Calculated properties

r²SCAN gives ordered Na$_{0.5}$Li$_{0.5}$Cl (space group P4/mmm, tetragonal) a net magnetization of 0.0 Bohr magnetons per atom. r²SCAN predicts that PtCuZn (space group Cmmm, orthorhombic) has a net magnetization of 0.0 Bohr magnetons per atom.